formula	system	method	distance from the Si atom to its nearest neighbour, Se (charge +2) [Å]	displacement of the Si atom from the lattice site (charge +2) [Å]
orthorhombic germanium selenide	silicon atom occupying a selenium lattice site (Si_Se)	r²SCAN+rVV10	2.39	1.12